SnMn3Ge2 (space group P6/mmm) | GGA-PBEsol | a-axis length 5.223 Å | c-axis lattice parameter 3.913 Å | mass per unit volume 7.701 g/cc | average nearest-neighbor distance 2.494 Å